| compound | space group | system | method | remark | lowest zone-centre optic mode frequency (negative when imaginary) [cm-1] |
|---|---|---|---|---|---|
| AgCuS | Cmcm | -3% biaxial strain in the (001) plane | PBEsol+D3 | doubtful: it relaxed to a cell whose proportions differ from the given one's by over 8% | 38.89 |